{"compound": "ordered Fe3AlSn0.5Si1.5", "space_group": "P3m1, No. 156", "method": "DFT (PBE)", "total magnetic moment per atom [μ_B/atom]": 0.7}
{"compound": "Co6CdP4", "space_group": "P-6m2", "method": "DFT (PBE)", "total magnetic moment per atom [μ_B/atom]": 0.0}